Simulation summary

## dissociation of adsorbed AlBr3 into AlBr2* and Br* on Al-terminated ZrAl3(110) (D0₂₃ structure)
harmonic transition-state theory on r2SCAN+rVV10//rev-vdW-DF2 results
remark: the same calculation in rev-vdW-DF2 missed its lab check on barriers
log10 of the forward rate constant in s⁻¹ at 200 °C: 12.1
log10 of the forward rate constant in s⁻¹ at 300 °C: 12.2
log10 of the forward rate constant in s⁻¹ at 400 °C: 12.2
common logarithm of the rate constant of the back reaction in s⁻¹ per site, at 300 °C and unit coverages: 11.0
log₁₀ of the surface reaction probability per collision from the gas phase at 300 °C: 0.0